Simulation summary

formula  space group  theory  Voigt–Reuss–Hill shear modulus [GPa]  aggregate Young's modulus Y (VRH) [GPa]
SnSi2Ge3  Imm2  PET-OMat-S+D3(BJ) (machine-learned potential)  42.02  103.8